the reaction AlHF* → AlH* + F* on Al-terminated D023-ZrAl3(110) by rev-vdW-DF2 -> Al-F distance in the transition state (breaking bond) 3.49 Å, magnitude of the transition state's imaginary frequency (rigid slab) 58 cm-1, net Bader charge on the adsorbate in the transition state -1.05 e, zero-point correction to the forward barrier -0.03 eV